Simulation summary

monoclinic Au2La6CO in P2_1/c, monoclinic | DFT (r2SCAN) | average Bader volume per La atom 25.2 Å³ | average Bader volume per Au atom 39.0 Å³ | average Bader volume per C atom 18.2 Å³ | average Bader volume per O atom 14.5 Å³
rhombohedral SrCrSnP3O12 in R-3, rhombohedral | r2SCAN+U | average Bader volume per Sr atom 18.6 Å³ | average Bader volume per Cr atom 7.7 Å³ | average Bader volume per Sn atom 9.5 Å³ | average Bader volume per P atom 2.8 Å³ | average Bader volume per O atom 15.5 Å³
monoclinic PaTlNa2Te4 in P2/m, monoclinic | r2SCAN+rVV10 | average Bader volume per Na atom 10.6 Å³ | average Bader volume per Tl atom 30.1 Å³ | average Bader volume per Pa atom 22.7 Å³ | average Bader volume per Te atom 47.7 Å³
monoclinic PtYCsTe3 in P2_1/m, monoclinic | r2SCAN+rVV10 | average Bader volume per Cs atom 39.9 Å³ | average Bader volume per Y atom 16.3 Å³ | average Bader volume per Pt atom 23.5 Å³ | average Bader volume per Te atom 41.8 Å³